Computed values

LDA (VWN) gives Rb₃InH₆ (Fm-3m) a directional harmonic mean hole mass ⟨1/mh*⟩⁻¹ of 1.949 m₀.